Calculated properties

SiO2 [P6222] (ε_biax = -1% in the (0001) plane) was studied in non-SCC DFTB (tight binding), where its energy relative to the unstrained cell equals 1.122 meV/atom and its mean in-plane stress, positive in tension equals -1.378 GPa.